Computed values

Task: estimate the r²SCAN result for tetragonal Re2Al [I4/mmm].
Answer: real relative permittivity (n² − k²) at 633 nm 18 and imaginary part of the dielectric constant at a wavelength of 633 nm 19

Task: estimate the r²SCAN result for tetragonal ZrNbSi [P4/nmm].
Answer: real relative permittivity (n² − k²) at 633 nm 3.1 and imaginary part of the dielectric constant at a wavelength of 633 nm 20

Task: estimate the r²SCAN result for hexagonal beryllium [P6_3/mmc].
Answer: real relative permittivity (n² − k²) at 633 nm 4.3 and imaginary part of the dielectric constant at a wavelength of 633 nm 18

Task: estimate the r²SCAN result for Cu3Co3Te8 [R-3m].
Answer: real relative permittivity (n² − k²) at 633 nm 2.5 and imaginary part of the dielectric constant at a wavelength of 633 nm 17

Task: estimate the r²SCAN result for orthorhombic Ba3Ag2Au [Cmmm].
Answer: real relative permittivity (n² − k²) at 633 nm 2.6 and imaginary part of the dielectric constant at a wavelength of 633 nm 5.2

Q: What does r²SCAN give for cubic Au9In4 [P-43m]?
A: The real relative permittivity (n² − k²) at 633 nm is -22 and the imaginary part of the dielectric constant at a wavelength of 633 nm is 19.

Task: estimate the r²SCAN result for tetragonal YIr2Al2 [P4/nmm].
Answer: real relative permittivity (n² − k²) at 633 nm 1.9 and imaginary part of the dielectric constant at a wavelength of 633 nm 24

Q: What does r²SCAN give for monoclinic Pt2AuGa4 [C2/m]?
A: The real relative permittivity (n² − k²) at 633 nm is -8.5 and the imaginary part of the dielectric constant at a wavelength of 633 nm is 9.7.